Simulation summary

With HSE, we obtain for Ba incorporated on the Si sublattice (Ba_Si) in zinc-blende GeSi (space group F4̄3m, No. 216) a nearest-neighbour Ba–Ge distance, charge state 0 of 2.85 Å, a Ba displacement from the ideal lattice site, charge state 0 of 1.27 Å, a nearest-neighbour Ba–Ge distance, charge state -1 of 3.02 Å, a Ba displacement from the ideal lattice site, charge state -1 of 1.28 Å, a nearest-neighbour Ba–Ge distance, charge state -2 of 3.08 Å and a Ba displacement from the ideal lattice site, charge state -2 of 1.29 Å.